Computed values

compound; system; method; remark; projectile depth after 0.6 fs [Å]; projectile depth after 4.5 fs [Å]; projectile depth after 8.4 fs [Å]; projectile depth after 12.3 fs [Å]; projectile depth after 16.3 fs [Å]; projectile depth after 21.2 fs [Å]
clean (-111) surface of monoclinic HfO2; one impact of a neutral 25 eV F atom, target at 0 K, bombarded at normal incidence, line of incidence 0.80 Å from O (1.2 Å below the surface) and 1.59 Å from Hf (1.2 Å below), depth zero at the highest host atom, negative on the vacuum side; r2SCAN molecular dynamics; one trajectory, not a mean; -2.46; -1.83; -1.20; -0.57; 0.06; 0.66